Simulation summary

We ran PBEsol on a neutral Al antisite on the P site in cubic ordered AlAs0.75P0.25 (P-43m, #215) (64-atom cell, from the pure elements) and found that its formation enthalpy is 4.10 eV.